methylated amorphous SiO2 (a model of SiOCH), with 2.8 Si-CH3 and 1.4 OH per nm², Si2Cl6 adsorbed, 1.45 nm² cell, gas at 10 Pa by transition-state theory on rev-vdW-DF2//r2SCAN+rVV10 (remark: not checked against measurements; one patch of a glass that a learned potential made; the slab may have a lower form) → log10 of the equilibrium fractional coverage by the intact molecule, ignoring reactions (250 °C) -9.0
bare Ru(0001) slab, bis(ethylcyclopentadienyl)ruthenium adsorbed on a full inhibitor layer of trimethoxy(propyl)silane (bound by Si(nPr)(OMe)3 → SiC6H15O3* + ½ H2; 1.9 per nm²), less one molecule per cell,, 1.57 nm² cell, gas at 10 Pa by transition-state theory on rev-vdW-DF2//r2SCAN+rVV10 (remark: not checked against measurements; with estimated vibrations) → log10 of the equilibrium fractional coverage by the intact molecule, ignoring reactions (250 °C) -3.5
a-Si3N4 with 4.3 NH2/nm² and 4.3 NH/nm², Mo(CO)6 adsorbed on a full inhibitor layer of butyltrihydroxysilane (bound by Si(nBu)(OH)3 + NH2* → SiC4H11O3* + NH3; 3.4 per nm²), 1.16 nm² cell, gas at 10 Pa by transition-state theory on HSE06-D3(BJ)//r2SCAN+rVV10 (remark: not checked against measurements; one patch of a glass that a learned potential made; the slab has a lower form; with estimated vibrations) → log10 of the equilibrium fractional coverage by the intact molecule, ignoring reactions (250 °C) -8.2
bare W(110) slab, tetrakis(dimethylamido)hafnium adsorbed on a full inhibitor layer of acetic acid (bound by AcOH → C2H3O2* + ½ H2; 7.4 per nm²), less one molecule per cell,, 1.48 nm² cell, gas at 10 Pa by transition-state theory on r2SCAN+rVV10 (remark: not checked against measurements; with estimated vibrations) → log10 of the equilibrium fractional coverage by the intact molecule, ignoring reactions (250 °C) -10.9